DFT results

Q: What does r2SCAN meta-GGA give for SrPt3Ga2 (P6/mmm, No. 191)?
A: The density is 12.24 g/cm³, the energy above competing phases is -64 meV/atom, the cohesive energy is 5.03 eV/atom and the states at Fermi level is 0.21 per eV per atom.